DFT results

When KTl2AsO4 [I-42m] is calculated with SevenNet-l3i5 (machine-learned potential), the min. optical phonon freq. at Γ (imag. as negative) is 44.96 cm^-1.
We ran PBEsol on VNbO4 [#65] and found that its mean atomic volume is 10.8 A^3/atom.
When HfZrO4 [#115] (+1.5% equibiaxial strain in (001), other strain components zero) is calculated with PET-OMat-S (machine-learned potential), the energy difference ΔE with respect to the unstrained lattice is 8.938 meV/atom and the direction-averaged in-plane stress σip (positive for tension) is 8.088 GPa.
When MoNbSe2Te2 [P3m1] is calculated with LAK, the N(E) within ~0.2 eV of EF is 0.509 states/eV per atom.
We ran LDA on WMo3S8 [#25] (remark: doubtful: it includes the strain energy of another functional's geometry) and found that its enthalpy of formation is -1.17 eV atom⁻¹.
When Ag5LiF6 [#164] is calculated with PBE, the mean atomic volume is 13.9 A^3/atom.
We ran PBEsol on PdNiSi2 [#31] (uniaxial strain ε = +1% along [001]) (remark: doubtful: the average over energy may be far from the value at the Fermi level itself, and can even change the other way) and found that its N(E) within ~0.2 eV of EF is 0.297 states/eV per atom.
When LaYLu2O6 [#123] is calculated with MS2, the me* is 0.64 m0.